First-principles data

Compound, Symmetry, Functional, Remark, Energy relative to the composition-weighted average of GdNi5 and GdCo5 in their P6/mmm forms [meV atom⁻¹]
GdCo3Ni2, Cmmm, PBEsol+U, not the ground state; doubtful: it includes the strain energy of another functional's geometry, 31.60